ZrTiTe4 [P2/m], (001) surface | r²SCAN+rVV10 | E_vac − EF: 5.05 eV